Calculated properties

HSE06 hybrid DFT predicts that a pair made of substitutional Mg on the Hf site and substitutional Ta on the Hf site in HZO [Pc, No. 7] (polar orthorhombic phase, Hf and Zr in alternate (001) planes, charge 0, spin 1/2, about C1 symmetry, nucleus: Zr with 7 O at 2.02 to 2.28 Å, 2.28 Å from the atom with the most spin) (remark: the isotropic part lacks core polarization) has a ⁹¹Zr anisotropic hyperfine coupling constant b (A∥ = a + 2b) of -0.23 MHz.

DD-PBE0 on HSE06 geometries predicts that a pair made of substitutional C on the O site and substitutional Sc on the Hf site in baddeleyite-type hafnium oxide (charge +2, spin 1/2, on the O site with 3 Hf at a mean 2.08 Å, about C1 symmetry, nucleus: Hf with 6 O at 2.03 to 2.29 Å and 1 C at 2.44 Å, 2.44 Å from the atom with the most spin) has a Voronoi spin population of the atom of 0.052 electrons.